We ran r²SCAN on bismuth orthoniobate [C2/c] and found that its shear modulus is 50 GPa and its elastic modulus is 134 GPa.
We ran r²SCAN on LiCu₂Sn [P6₃/mmc] and found that its shear modulus is 50 GPa and its elastic modulus is 126 GPa.
We ran r²SCAN on Na2Cr3Hf4Si3O24 [P-1] and found that its shear modulus is 30 GPa and its elastic modulus is 74 GPa.
We ran r²SCAN on Eu₃Ta₂O₈ [I4₁/a] and found that its shear modulus is 52 GPa and its elastic modulus is 138 GPa.
We ran r2SCAN+rVV10 on HgMo₃Se₆ [C2/m] and found that its shear modulus is 22 GPa and its elastic modulus is 56 GPa.
When Ni₂FeF₆ [P2₁/c] is calculated with r2SCAN+U, the shear modulus is 41 GPa and the elastic modulus is 110 GPa.
We ran r²SCAN on BiTeF [R-3m] and found that its shear modulus is 17 GPa and its elastic modulus is 47 GPa.
When K₄PbGe₃ [P4̄3n] is calculated with r²SCAN, the shear modulus is 7 GPa and the elastic modulus is 18 GPa.
We ran r2SCAN+rVV10 on Ga₃P₂Se [P3̄m1] and found that its shear modulus is 30 GPa and its elastic modulus is 76 GPa.
When TiWN2 [P63/mmc] is calculated with PBEsol, the shear modulus is 160 GPa and the elastic modulus is 415 GPa.
We ran r²SCAN on Be₂GeO₄ [Pnma] and found that its shear modulus is 84 GPa and its elastic modulus is 211 GPa.
When Ba₃PbMn₃O₁₀ [Cmc2₁] is calculated with r²SCAN, the shear modulus is 45 GPa and the elastic modulus is 115 GPa.
When CsCuWO₄ [F4̄3m] is calculated with r2SCAN+U, the shear modulus is 3 GPa and the elastic modulus is 9 GPa.
We ran r2SCAN+rVV10 on PbTe₂ [Pa3̄] and found that its shear modulus is 6 GPa and its elastic modulus is 18 GPa.
When MgHg3As16 [P21] is calculated with r²SCAN, the shear modulus is 16 GPa and the elastic modulus is 43 GPa.
When Nd₂InN₃ [Pnma] is calculated with r²SCAN, the shear modulus is 71 GPa and the elastic modulus is 181 GPa.
We ran r²SCAN on Sc3O4 [Pm-3m] and found that its shear modulus is 122 GPa and its elastic modulus is 303 GPa.
We ran r2SCAN+rVV10 on Ba₃Bi₄ [P2₁3] and found that its shear modulus is 12 GPa and its elastic modulus is 32 GPa.
When BaScSi [P4/nmm] is calculated with r2SCAN+rVV10, the shear modulus is 19 GPa and the elastic modulus is 50 GPa.
When Li₃CaSi₈ [P3̄m1] is calculated with r²SCAN, the shear modulus is 17 GPa and the elastic modulus is 46 GPa.
When Ba₂ErCl₇ [P2₁/c] is calculated with r2SCAN+rVV10, the shear modulus is 16 GPa and the elastic modulus is 43 GPa.
When LiBeSiAsSe₂ [C222₁] is calculated with r²SCAN, the shear modulus is 30 GPa and the elastic modulus is 75 GPa.
We ran r²SCAN on Cs₂TiMo₃O₁₂ [P321] and found that its shear modulus is 6 GPa and its elastic modulus is 17 GPa.
We ran r²SCAN on CuTi₆NbN₈ [Fm3̄m] and found that its shear modulus is 159 GPa and its elastic modulus is 401 GPa.
We ran r²SCAN on Al₂WCN₂ [P3m1] and found that its shear modulus is 132 GPa and its elastic modulus is 337 GPa.
When La₆IrO₁₂ [R3̄] is calculated with r²SCAN, the shear modulus is 52 GPa and the elastic modulus is 138 GPa.
When Y5ZrN4F4 [P2/m] is calculated with r2SCAN+D4, the shear modulus is 80 GPa and the elastic modulus is 197 GPa.
When La₃ThSi₈ [C222] is calculated with r²SCAN, the shear modulus is 37 GPa and the elastic modulus is 98 GPa.
When LiCaTa2O4F [P-6c2] is calculated with r²SCAN, the shear modulus is 74 GPa and the elastic modulus is 186 GPa.
We ran r²SCAN on Sc₃Ti₅C₈ [R3̄m] and found that its shear modulus is 139 GPa and its elastic modulus is 344 GPa.
When KCdInSe₃ [Cc] is calculated with r2SCAN+rVV10, the shear modulus is 11 GPa and the elastic modulus is 30 GPa.
When Ag₃Ga₃W₂O₁₂ [Ia3̄d] is calculated with r2SCAN+U, the shear modulus is 46 GPa and the elastic modulus is 122 GPa.